Computed values

r²SCAN+rVV10 predicts that monoclinic CsAlS2 (space group C2/c, #15) has a calculated band gap of 3.6 eV. r2SCAN predicts that tetragonal AcAgOS (space group P4/nmm, #129) has a shear modulus of 36 GPa and a Young's modulus of 94 GPa.